First-principles data

| Formula | Case | Method | Remark | Core-level Rh 3d5/2 binding energy (from the Fermi level, calibrated to one measured line) [eV] | Core-level Rh 3d5/2 binding-energy shift (relative to the substrate's own line) [eV] |
|---|---|---|---|---|---|
| bare Rh(111) | surface Rh atom (bonded to 9 Rh, and to C and 2 Co of the adsorbate; level with the adsorbate-free surface's top heavy atom) beside reacted dicobalt hexacarbonyl tert-butylacetylene (split into C10H10Co2O4 (on Rh) and 2 × CO (on Rh)), coverage 1.01 per nm² | PBEsol ΔSCF on r2SCAN+rVV10 geometries | its lab check passed, but had no case like this; other products may be lower | 307.25 | 0.03 |